DFT results

Crystal & System & Theory & Remark & ⁷¹Ga quadrupole coupling C_Q (eQV_zz/h) [MHz] \\
\hline
amorphous InGaZnO4 & Ga atom (bonded to 4 O; 3.35 Å from the defect) at an O vacancy holding two H (charge +2; as one H on metal and a hydroxyl; the missing O was bonded to 3 In and 1 Ga; nearest metals In at 2.1 Å, In at 2.2 Å, Ga at 2.3 Å, In at 2.4 Å and Ga at 3.4 Å) & HSE06 on r2SCAN geometries & such values missed their lab check; a learned potential made the glass; the sign means little, as η is near 1 & 14.4 \\